When a Ga atom (neighbours O at 1.81, 1.85, 1.85 and 1.87 Å; nearest metal Ga at 2.90 Å; 4.75 Å from the defect) at an O vacancy holding one H (charge 0; as H on metal; the missing O was bonded to 3 Ga; nearest metals Ga at 1.7 Å, Ga at 1.8 Å, Ga at 2.1 Å, Ga at 3.4 Å and Ga at 3.4 Å) in amorphous Ga2O3 is calculated with r2SCAN (remark: not checked against measurements; a learned potential made the glass; this method's Ga and In couplings were 30 to 70% too small in two measured radicals; the isotropic part lacks core polarization; this form is never the stable one in HSE06), the Ga-69 isotropic HFCC is 39.7 MHz, the ⁶⁹Ga principal hyperfine coupling (smallest in magnitude) is 37.6 MHz, the ⁶⁹Ga hyperfine principal value (intermediate in magnitude) is 37.7 MHz and the ⁶⁹Ga hyperfine tensor eigenvalue of greatest magnitude is 43.7 MHz.
When a Ga atom (neighbours O at 1.79, 1.80 and 1.87 Å; nearest metal Zn at 2.87 Å; 1.6 Å from the defect) with the most spin in its sphere at an O vacancy (charge +1; the missing O was bonded to 2 In, 1 Ga and 1 Zn; nearest metals Ga at 1.6 Å, Zn at 2.0 Å, In at 2.1 Å, In at 2.5 Å and Zn at 3.3 Å) in a-InGaZnO$_4$ (cooling rate 3 K/ps) is calculated with r2SCAN (remark: not checked against measurements; a learned potential made the glass; this method's Ga and In couplings were 30 to 70% too small in two measured radicals; the isotropic part lacks core polarization; this form is never the stable one in HSE06), the Ga-69 isotropic HFCC is 542 MHz, the ⁶⁹Ga principal hyperfine coupling (smallest in magnitude) is 489 MHz, the ⁶⁹Ga hyperfine principal value (intermediate in magnitude) is 494 MHz and the ⁶⁹Ga hyperfine tensor eigenvalue of greatest magnitude is 642 MHz.
When a Ga atom (neighbours O at 1.81, 1.84, 1.85 and 1.91 Å; H at 2.04 Å; nearest metal Zn at 3.04 Å; 2.04 Å from the defect) at interstitial H (charge 0; as H on metal; nearest metals Ga at 2.0 Å, Ga at 2.1 Å, Ga at 2.3 Å, Ga at 2.5 Å and Ga at 3.0 Å) in a-Ga-Zn-O (cation ratio Ga:Zn = 5:1) is calculated with LAK on r2SCAN geometries (remark: a learned potential made the glass; the isotropic part lacks core polarization; this form is never the stable one in HSE06), the Ga-69 isotropic HFCC is -130 MHz, the ⁶⁹Ga principal hyperfine coupling (smallest in magnitude) is -120 MHz, the ⁶⁹Ga hyperfine principal value (intermediate in magnitude) is -133 MHz and the ⁶⁹Ga hyperfine tensor eigenvalue of greatest magnitude is -136 MHz.